First-principles data

(1 0 0)-oriented NiPtGeSi surface (space group Pmn2$_{1}$), film thickness 7.1 Å / WC (remark: doubtful: it includes the strain energy of another functional's geometry) / surface energy 1.77 J/m²
AlTaN2O (space group Cc), Ti substituting for Ta, 1 in 6 / PBE / net spin moment of the cell 1 μB / largest spin moment on one atom 0.445 μB
(0 0 1)-oriented Ni$_{3}$Co$_{2}$ surface (space group Immm), film thickness 18.4 Å / LDA / work function 4.29 eV
Pb2HfTiO6 (space group I4mm), neutral H interstitial, 30-atom cell / PBE (remark: doubtful) / computed widest gap near the Fermi level 2.434 eV
(1 0 0)-oriented tetragonal YOF surface (space group P4/nmm), film thickness 9.5 Å / revTPSS / ionization potential 4.81 eV
WTaSi$_{4}$ (space group C2/m), neutral tungsten vacancy (VW), 36-atom cell, chemical potentials of the pure elements / PET-OMAD-S (machine-learned potential) / formation energy 3.72 eV
ordered KO$_{3}$Br$_{0.5}$Cl$_{0.5}$ (space group R3m), selenium dopant on a chlorine site (SeCl), 1 in every 4 substituted / r2SCAN / net spin moment of the cell 1 μB / largest spin moment on one atom 0.173 μB
(10$\bar{1}$0)-oriented cinnabar-type HgTe surface, film thickness 15.1 Å / LDA (remark: doubtful: it includes the strain energy of another functional's geometry) / surface energy 0.56 J/m²